Computed values

Calculations on Zn_Si-As_Si in c-Si (net spin 1 μB at charge 0 and 0 μB at charge -1) with DD-r2SCAN (remark: such values missed their lab check) yield a photoluminescence linewidth at 0 K for recombination of a conduction-band electron with the defect in charge state 0 of 0.14 eV and a PL FWHM (0 K, hole capture, initial charge -1) of 0.06 eV.

With rev-vdW-DF2, we obtain for Ni(iPr-amd)2 adsorbed on Ni/Si-terminated NiSi(111) precovered with 1.3 N(CH3)2 per nm² (1.54 nm² cell, iPr-amd: N,N'-diisopropylacetamidinate) (remark: this method missed its lab check on clean surfaces; the layer rearranges into a higher form than its reference, and a lower one may exist) a binding energy to the surface (negative if bound) of -2.91 eV and a ΔE_ads relative to the clean surface (positive = weaker adsorption) of 0.65 eV.

Calculations on InAs [F-43m] (in shear on (110) along [001], other stresses relaxed) with HSE06 on r2SCAN geometries (remark: on a coarse k-mesh that may miss the band edges) yield an E_g at σ_max(r2SCAN) of 0.00 eV.

Calculations on the clean hexagonal La2O3(0001) surface after substitution of 5.8 O nm⁻² by 2 Cl each (1.20 nm² cell) with HSE06//r2SCAN+rVV10 (remark: a rebuilt layer, which a real surface needn't reach) yield a valence band maximum of the slab's upper half relative to vacuum of -7.86 eV and an E_CBM − E_vac for the slab's top half of -2.28 eV.

With HSE, we obtain for the point defect Mn_i in zinc-blende SiGe [F-43m] (an ordered alloy, charge 0, spin 3/2, about C3v symmetry, nucleus: Si with 4 Ge at 2.38 to 2.43 Å and 1 Mn at 2.53 Å, 2.53 Å from the atom with the most spin) (remark: the ground state is unsure) a local spin population from Voronoi analysis of 0.012 electrons, a PAW-sphere s spin population of the atom of -0.002 electrons, a site-projected net spin of p character (PAW sphere) of 0.005 electrons and a d-orbital spin population in the atom's PAW sphere of 0.001 electrons.

Calculations on RuH(O)F3 + H2 → RuH2(O)F2 + HF (gas-phase protonolysis) with ωB97X-D3(BJ) yield a new H–F bond length in the second product of 0.93 angstrom and a BO_Mayer(H–F) of the new bond in product 2 of 0.97.

With r2SCAN ΔSCF on r2SCAN+rVV10 geometries, we obtain for a C atom (bonded to O and W, and to N of the surface; C-O 1.29 Å, C-W 2.20 Å, C-surface N 1.44 Å) of intact adsorbed W(CO)6 on bare AlN(10-10) (coverage 1.08 per nm²) (remark: its lab check passed, but had no case like this; at best metastable, as a reacted form is lower; a bond of the surface opens; less sure, as electrons probably drifted into a level that the hole pulls down) a C 1s BE (vs. E_vac of the adsorbate-free surface, one-point calibration to experiment) of 291.20 eV.

With r2SCAN with semicore states, we obtain for an O atom (bonded to 1 Ga and 2 Zn at 1.83 to 1.90 Å) in a-GaZnO (Ga:Zn = 1:2) (defect-free, quenched sample 6) (remark: such values missed their lab check; a learned potential made the glass) an oxygen-17 quadrupolar coupling C_Q of 4.46 MHz.

With r2SCAN+rVV10//rev-vdW-DF2, we obtain for CH3OH(ads) → CH2OH(ads) + H(ads) on Ir(111) at a Cl precoverage of 7.8 nm⁻² (1.03 nm² cell) (remark: the same calculation in rev-vdW-DF2 missed its lab check on clean surfaces' barriers; the barrier may be too high, as the path starts above the reactants' lowest state; the layer rearranges into a higher form than its reference, and a lower one may exist; the search may have missed a lower arrangement of the layer) a transition-state level on the energy profile, with the gas-phase reactant as zero of 0.35 eV and a change in transition-state energy from the clean surface, with both energies relative to the gas of 0.50 eV.

Calculations on the aqueous cleavage of the Hf-N bond of HfF3-NH2 (a cluster model of the oxidised surface of a nitride of Hf) by water (3 further explicit waters, in pure water, hydrolysis) with DLPNO-CCSD(T)/CBS//B3LYP-D4 plus ωB97M-V/SMD solvation (remark: this method missed its lab check; the metal has fewer neighbors than in many solids, so may react far more easily than its film; the metal may hold too few waters; ωB97M-V's barriers on metals are below measured ones) yield a maximum Gibbs energy rise from the reactants or any minimum to a later transition state at 25 °C of 45.9 kJ/mol and a log10 of the Eyring rate constant per bond (s⁻¹) in pure water at 25 °C of 4.8.

Calculations on an O atom (bonded to 1 Ga and 2 Zn; 2.85 Å from the defect) at an O vacancy (charge +2; the missing O was bonded to 2 In, 1 Ga and 1 Zn; nearest metals In at 2.0 Å, Ga at 2.1 Å, In at 2.6 Å, Zn at 2.8 Å and Zn at 3.2 Å) in a-In–Ga–Zn–O with cation ratio In:Ga:Zn = 3:1:2 with r²SCAN (remark: such values missed their lab check; a learned potential made the glass; includes a lasting rearrangement of the glass) yield an oxygen-17 quadrupolar coupling C_Q of 4.25 MHz and a η_Q of 0.39.

With harmonic transition-state theory on optB88-vdW//rev-vdW-DF2, we obtain for CH3NH2* → CH3* + NH2* on Si-terminated Mo5Si3(110) (remark: the same calculation in rev-vdW-DF2 missed its lab check on barriers; only an estimate, as no saddle converged) a log10 k_f(200 °C) in s⁻¹ of -0.9, a log10 k_f(300 °C) in s⁻¹ of 1.6, a log10 k_f(400 °C) in s⁻¹ of 3.4, a log10 of the site-normalized backward rate constant in s⁻¹ at unit coverages, 300 °C of -8.0 and a log10 of the reaction probability per gas-surface collision at 300 °C of -6.0.

With rev-vdW-DF2, we obtain for SiCl4 adsorbed on Si-terminated IrSi(011) (axes b < a < c) precovered with 3.8 PF3 per nm² (1.57 nm² cell) a d_max(Cl-Si) within the adsorbate of 2.04 angstrom.

With r2SCAN-D4/SMD//B3LYP-D4, we obtain for SiGe oxide etching by OH⁻(aq) (cluster Ge(OH)F2-OSiH3, Ge-O bond broken) (3 further explicit waters, etchant at 1 mol/L, associative path) (remark: this method missed its lab check; the change with temperature is unreliable) a log10(k_Eyring/s⁻¹) per bond at 80 °C with 1 mol/L etchant of 6.4.

With DD-PBE0 on HSE06 geometries, we obtain for the point defect Ag_Zr in monoclinic ZrO2 [P2_1/c] (charge -2, spin 1/2, about C1 symmetry, nucleus: O with 3 Zr at 2.09 to 2.22 Å and 1 Ag at 2.12 Å, 2.12 Å from the atom with the most spin) a ¹⁷O Fermi contact term of -39.5 MHz, a uniaxial hyperfine constant b of the oxygen-17 nucleus (A∥ = a + 2b) of -14.0 MHz, a quadrupolar coupling constant χ of oxygen-17 of -1.67 MHz and a local spin population from Voronoi analysis of 0.081 electrons.

With r²SCAN, we obtain for the point defect Al_Y in C-type Y2O3 (charge +2, C2 symmetry, atom: the defect's Al, with 4 O as neighbours) an ω_E (stiffest axis, all other atoms clamped) of 445 cm-1, an Einstein wavenumber along the intermediate principal axis (all other atoms fixed) of 433 cm-1 and a lowest principal Einstein frequency of the atom with the rest of the lattice held fixed of 408 cm-1.

Calculations on polar orthorhombic (Pca21) HfO2 with Sr on 6.25% of the cation sites and Ta on 12.5% of the cation sites (stress-free, one quasi-random Hf26Ta4Sr2O64 cell) with GGA-PBEsol (remark: not checked against measurements) yield an arithmetic mean of the Voigt and Reuss bulk moduli of 203 GPa and a G_H of 99 GPa.

Calculations on the point defect Co_Y in rhombohedral YOF (with the pure elements as reservoirs) with r2SCAN with HSE06 band edges (remark: not checked against measurements) yield a formation energy with the Fermi level at midgap of 7.79 eV and a most stable charge state with the Fermi level at midgap of -1 e.

With r2SCAN ΔSCF, we obtain for an In atom (with a share of the trapped electrons; neighbours O at 2.16, 2.17 and 2.22 Å; nearest metal In at 3.04 Å; 2.89 Å from the defect) at interstitial H (charge -1; as a hydroxyl; nearest metals Ga at 2.4 Å, Zn at 2.5 Å, In at 2.6 Å, In at 2.8 Å and In at 2.9 Å) in a-In–Ga–Zn–O with cation ratio In:Ga:Zn = 3:1:1 (remark: not checked against measurements; a learned potential made the glass; it may ionize in a larger cell; metals trap two of the electrons, and in HSE06 such forms are almost never as stable as charge +1; includes a lasting rearrangement of the glass; without the cell's charged background, about 0.2 eV higher per unit of positive charge) an In 3d core-level shift (CLS) from the mean In binding energy in the pristine film of -0.39 eV.

With HSE06 ΔSCF on r2SCAN+rVV10 geometries, we obtain for an N atom (in C4H11N2Sb; bonded to 2 C and Sb) of the adsorbed product of the step O-Sb(NMe2)2* + H → O-Sb(NMe2)(NMeCH2)* + H2 (earlier: Sb(NMe2)3 binds at O-H and loses NMe2 as HNMe2) on OH-terminated α-cristobalite SiO2(101) bearing 4.9 single Si–OH groups per square nanometer (coverage 0.61 per nm²) (remark: its lab check passed, but had no case like this; the product may have lower forms; less sure, as electrons probably drifted into a level that the hole pulls down) a N 1s BE (vs. E_vac of the adsorbate-free surface, one-point calibration to experiment) of 404.56 eV.

Calculations on an O atom (bonded to 1 In, 2 Ga and 1 Zn; 3.27 Å from the defect) at interstitial H (charge -1; as a hydroxyl; nearest metals Zn at 2.4 Å, Ga at 2.4 Å, Ga at 2.4 Å, Ga at 2.5 Å and Ga at 2.7 Å) in a-In–Ga–Zn–O with cation ratio In:Ga:Zn = 1:4:1 with r²SCAN (remark: not checked against measurements; a learned potential made the glass; metals trap two of the electrons, and in HSE06 such forms are almost never as stable as charge +1; includes a lasting rearrangement of the glass; without the cell's charged background, about 0.2 eV higher per unit of positive charge; with the core hole its sign may differ) yield an O 1s BE shift (initial state only) vs. mean O BE of the defect-free film of -0.11 eV and a defect-induced initial-state shift in the O 1s binding energy of the same atom of -1.13 eV.

With r2SCAN with a full core hole, we obtain for an O atom (neighbours Ga at 1.87 Å (which has 4 O), Zn at 1.90 Å (3 O), Zn at 1.97 Å (4 O), Zn at 2.15 Å (4 O); 2.75 Å from the defect) at an O vacancy (charge +2; the missing O was bonded to 4 Zn; nearest metals Zn at 2.3 Å, Zn at 2.5 Å, Zn at 2.7 Å, Zn at 2.7 Å and Ga at 3.3 Å) in amorphous Ga-Zn oxide (Ga:Zn = 1:1) (1 eV broadening, energy scale calibrated to ZnO's measured peak) (remark: not checked against measurements; a learned potential made the glass) an O K-edge σ_abs at peak 1 of 3 of 1.12 Mb, an O K-edge XANES peak height (absolute cross section, 2nd of 3 peaks) of 0.53 Mb and an absolute height of the 3rd of 3 oxygen K-edge absorption peaks of 0.57 Mb.

Calculations on a Ga atom (bonded to 2 C, and to N of the surface) of intact adsorbed GaEt3 on clean β-Si3N4(0001) surface (coverage 0.67 per nm²) with PBEsol ΔSCF on r2SCAN+rVV10 geometries (remark: its lab check passed, but had no case like this; the surface is metastable, as it has a lower form; partly dissociated, with a bond stretched by over 18%; its calibration, in a metal, may not carry over; at best metastable, as a reacted form is lower) yield a Ga 2p3/2 BE (vs. E_vac of the adsorbate-free surface, one-point calibration to experiment) of 1123.16 eV.

Calculations on the band of the symmetric C-H stretch of CH3 bonded to Si (one mode per cell) at the reacting site after the step SiMe3(NMe2) → SiMe3* + NMe2* on bare W(110) (1.1 nm² cell) with r2SCAN+rVV10 (remark: such values missed their lab check in r2SCAN+rVV10; the product may have lower forms) yield a harmonic wavenumber of 2988 cm-1, an anharmonic wavenumber ν̃_anh (Morse approximation) of 2860 cm-1 and a harmonic frequency ω of the deuterated analog (D for H) of 2146 cm-1.

With PBEsol ΔSCF on r2SCAN+rVV10 geometries, we obtain for a C atom (bonded to 3 H and N; one of 8 alike) of intact adsorbed Ti(NMe2)4 on pristine Cu(111) (coverage 0.67 per nm²) (remark: not checked against measurements) a core-level C 1s binding-energy shift (relative to C bonded to 3 H and N in gaseous Ti(NMe2)4, a mean over 8 such atoms, after adding the adsorbate-free surface's work function) of -0.29 eV.

Calculations on an O atom (bonded to 2 Ga and 1 Zn at 1.84 to 2.00 Å) in a-GaZnO (Ga:Zn = 2:1) (defect-free, quenched sample 5) with r2SCAN with semicore states (remark: such values missed their lab check; a learned potential made the glass) yield an oxygen-17 quadrupolar coupling C_Q of 5.28 MHz.

Calculations on an O atom (bonded to 1 H at 1.01 Å, 2 In at 2.13 to 2.30 Å and 1 Hf at 2.49 Å; bonded to the added H; 1.1 Å into the amorphous InGaZnO4 from the interface) at Hf on Ga's site with added H (charge +2; 2.3 Å into the amorphous InGaZnO4 from the interface) in a stack of non-crystalline HfO2 layer over a non-crystalline InGaZnO4 underlayer with r2SCAN ΔSCF on HSE06 geometries (remark: atoms' shifts narrowly missed their lab check; one small model of the interface; includes a wider rearrangement of the stack) yield an O 1s core-level shift relative to the same atom in the defect-free structure of 1.73 eV.

With PBE0-D3(BJ)/SMD//B3LYP-D4, we obtain for hydrolytic Si–N scission mediated by aqueous NH3 in a Si(NHSiH3)2(NH2)-NH2 cluster representing silicon nitride (3 further explicit waters, etchant at 1 mol/L, associative path) (remark: this method missed its lab check; the change with temperature is unreliable; ωB97M-V's Si-N barriers are far below those from measured etch rates) a log10(k_Eyring/s⁻¹) per bond at 80 °C with 1 mol/L etchant of 1.8.

Calculations on a Tc substitutional on Hf in monoclinic hafnium dioxide [P2<sub>1</sub>/c, no. 14] (charge +1, spin 1, about C1 symmetry, nucleus: Tc with 7 O at 1.93 to 2.15 Å, part of the defect and with the most spin) with r2SCAN on HSE06 geometries yield a local spin population from Voronoi analysis of 1.559 electrons.

Calculations on the oxidative addition reaction Ni(CO)3 + H2S → NiH(SH)(CO)3 in the gas phase with CCSD(T)//ωB97X-D3(BJ) (remark: the same calculation in ωB97M-V missed its lab check on activation energies; a large T1 diagnostic; its basis overbinds saddles with such heavy atoms, so the barrier is probably too low) yield an activation enthalpy ΔH‡ at 298 K for the singlet pathway from isolated reactants of 80.3 kJ/mol.

With TASK on r2SCAN geometries, we obtain for GaAs:Cl (F-43m, N_Cl = 6.9×10²⁰ cm⁻³, 3.12% of As sites) (periodic array of neutral dopants, at the undoped r2SCAN lattice, site symmetry mm2, no spin-orbit coupling) (remark: not checked against measurements) a valence band edge shift due to doping (lowest split component) of -0.117 eV, a spectral weight in the lowest-energy level arising from valence band edge splitting of 59 %, a dopant-induced energy shift of the second-lowest-lying state split from the valence-band edge of 0.078 eV and a share of the valence-band-edge spectral weight in the second-lowest split level of 29 %.

With r2SCAN+rVV10//rev-vdW-DF2, we obtain for the reaction CHNH* → HCN* + H* on Al/Cu-terminated θ-CuAl2(101) (remark: the same calculation in rev-vdW-DF2 missed its lab check) an energy barrier for the surface reaction from the adsorbed initial state of 1.39 eV.